DFT results

Formula; Space group; Method; Result
Zr10Sn3Bi3; P-62m; r2SCAN meta-GGA; "average atomic basin volume of zirconium from Bader analysis 18.8 Å³; average atomic basin volume of tin from Bader analysis 30.2 Å³; average atomic basin volume of bismuth from Bader analysis 31.2 Å³"
Ba2Ag6In; P-3m1; r2SCAN meta-GGA; "average atomic basin volume of barium from Bader analysis 26.8 Å³; average atomic basin volume of silver from Bader analysis 23.9 Å³; average atomic basin volume of indium from Bader analysis 27.3 Å³"
CsCu2Se2; I4/mmm; r2SCAN meta-GGA; "average atomic basin volume of cesium from Bader analysis 34.3 Å³; average atomic basin volume of copper from Bader analysis 13.7 Å³; average atomic basin volume of selenium from Bader analysis 29.3 Å³"
C18H20N8O2Pt; P-1; r2SCAN+rVV10; "average atomic basin volume of platinum from Bader analysis 21.8 Å³; average atomic basin volume of carbon from Bader analysis 9.3 Å³; average atomic basin volume of oxygen from Bader analysis 15.3 Å³; average atomic basin volume of nitrogen from Bader analysis 17.6 Å³; average atomic basin volume of hydrogen from Bader analysis 5.0 Å³"
La2Mg3Ag; Pmm2; r2SCAN meta-GGA; "average atomic basin volume of lanthanum from Bader analysis 29.6 Å³; average atomic basin volume of magnesium from Bader analysis 20.8 Å³; average atomic basin volume of silver from Bader analysis 35.5 Å³"
Nb2VMo3; P4/mmm; r2SCAN meta-GGA; "average atomic basin volume of niobium from Bader analysis 14.8 Å³; average atomic basin volume of vanadium from Bader analysis 11.3 Å³; average atomic basin volume of molybdenum from Bader analysis 18.2 Å³"
PdPt2Sn6; P-3m1; r2SCAN meta-GGA; "average atomic basin volume of palladium from Bader analysis 21.0 Å³; average atomic basin volume of platinum from Bader analysis 24.8 Å³; average atomic basin volume of tin from Bader analysis 22.2 Å³"
SrFeOSe; Cmc21; r2SCAN meta-GGA; "average atomic basin volume of strontium from Bader analysis 18.6 Å³; average atomic basin volume of iron from Bader analysis 13.7 Å³; average atomic basin volume of oxygen from Bader analysis 15.4 Å³; average atomic basin volume of selenium from Bader analysis 35.8 Å³"